Computed values

Q: What does r2SCAN ΔSCF on r2SCAN+rVV10 geometries give for a surface Hf atom (bonded to 6 O, and to O of the adsorbate; 1.1 Å below the adsorbate-free surface's top heavy atom; one of 3 alike) beside intact adsorbed W(CO)6 on clean (1̄11)-oriented monoclinic HfO₂ surface (coverage = 0.76/nm2) (remark: its lab check passed, but had no case like this; its calibration, in a metal, may not carry over; less sure for a transition metal in a compound)?
A: The core-level Hf 4f7/2 binding energy (from the vacuum level of the adsorbate-free surface, calibrated to one measured line) is 21.75 eV.